DFT results

crystal  space group  method  result
orthorhombic Br3In2Na  Immm  LDA  m_h* (harmonic average over directions) 0.560 m_0
Au3In4  R-3m  HISS  electronic density of states near the Fermi level (within about 0.2 eV) 0.296 states/eV per atom